Simulation summary

r²SCAN predicts that the (10-11) facet of Co6NbTa6 (R-3m) (film 8.4 angstroms in thickness) has a DOS near E_F (about ±0.2 eV) of 1.191 states/eV per atom.

PBEsol gives Nb2VW (Fm-3m) a DOS near E_F (about ±0.2 eV) of 1.232 states/eV per atom and a Fermi-surface average of v_F of 5.137 10⁵ m/s.

MS-PBEl predicts that a (001) surface slab of InRh2Ta2 (ca. 8 Å thick, in the ordered crystal's own setting, outermost Ta sites occupied by Mo) has a DOS near E_F (about ±0.2 eV) of 1.401 states/eV per atom.

PBEsol gives PdRuO4 (Cmmm) a DOS near E_F (about ±0.2 eV) of 0.628 states/eV per atom.

LDA gives AlCaSi (I41md) a DOS near E_F (about ±0.2 eV) of 0.356 states/eV per atom.

PBEsol gives the (10-10) facet of CoMnGe (P-62m) (film 15.8 angstroms in thickness) a DOS near E_F (about ±0.2 eV) of 0.633 states/eV per atom, a spin polarization around the Fermi energy of -27.99 % and a largest single-site spin moment (m_max) of 3.415 μB.

PBEsol predicts that the (010) facet of Sn3Pd2Sr3 (C2/m) (film 9.3 angstroms in thickness) has a DOS near E_F (about ±0.2 eV) of 0.647 states/eV per atom.

r²SCAN predicts that the (010) surface of Sc2MnRh3 (Cmmm) (6.6 Å film) has a DOS near E_F (about ±0.2 eV) of 0.631 states/eV per atom, a spin polarization around the Fermi energy of 7.92 % and a largest single-site spin moment (m_max) of 3.756 μB.

MS0 gives the (100) facet of Al5W2 (P4/mbm) (film 13.7 angstroms in thickness) (remark: doubtful) a DOS near E_F (about ±0.2 eV) of 0.521 states/eV per atom.

LDA gives a two-dimensional crystal of CuPdBr6 (C2/m) (2 monolayers) a DOS near E_F (about ±0.2 eV) of 0.717 states/eV per atom and a largest single-site spin moment (m_max) of 0.000 μB.

HSE06 predicts that the (110) facet of Al4Co5Fe (P4/mmm) (film 4.0 angstroms in thickness) has a DOS near E_F (about ±0.2 eV) of 0.264 states/eV per atom, a spin polarization around the Fermi energy of 12.99 % and a largest single-site spin moment (m_max) of 3.281 μB.

PBEsol gives the (10-10) surface of Y6AlSb2 (P-62m) (21.2 Å film) a DOS near E_F (about ±0.2 eV) of 1.489 states/eV per atom.

HSE06 gives Ti2NbB4 (Immm) a DOS near E_F (about ±0.2 eV) of 0.224 states/eV per atom.

HSE06 gives AuSb (Fm-3m) a DOS near E_F (about ±0.2 eV) of 0.422 states/eV per atom and a Fermi-surface average of v_F of 14.38 10⁵ m/s.

HISS gives the (110) facet of InIrY2 (P4/mmm) (film 9.7 angstroms in thickness) a DOS near E_F (about ±0.2 eV) of 0.527 states/eV per atom.

r²SCAN+SOC gives the (110) facet of Pt3Sc2Ca (P4/mmm) (film 9.2 angstroms in thickness) (remark: doubtful) a DOS near E_F (about ±0.2 eV) of 0.513 states/eV per atom.